Computed values

Crystal & Space group & Case & Method & Result \\
\hline
hexagonal lanthanum(III) oxide & - & under biaxial strain of -2.4% in the (0001) plane, other dimensions fixed & PET-OMat-S+D3(BJ) (machine-learned potential) & energy relative to the unstrained cell 20.59 meV/atom; mean in-plane stress, positive in tension -8.968 GPa \\
WMoN2 & Pmm2 & -2% biaxial strain in the (100) plane & MACE-MPA-0 (machine-learned potential) & energy relative to the unstrained cell 21.18 meV/atom; mean in-plane stress, positive in tension -17.47 GPa \\
rock-salt calcium sulphide & Fm$\bar{3}$m, no. 225 & +2% [001] uniaxial strain, lateral dimensions fixed & DFT (PBE) & energy relative to the unstrained cell 3.116 meV/atom; uniaxial stress, positive in tension 2.176 GPa \\
ordered InP$_{0.375}$As$_{0.625}$ & Pm, no. 6 & +2% equibiaxial strain in (001) & DFT (r2SCAN) & energy relative to the unstrained cell 8.423 meV/atom; mean in-plane stress, positive in tension 2.398 GPa \\